DFT results

| Compound | Symmetry | Theory | Density [g/cm³] | Energy above competing phases [meV/atom] |
|---|---|---|---|---|
| orthorhombic K<sub>2</sub>FeGeO<sub>4</sub> | C222<sub>1</sub>, orthorhombic | r2SCAN+U | 3.56 | 27 |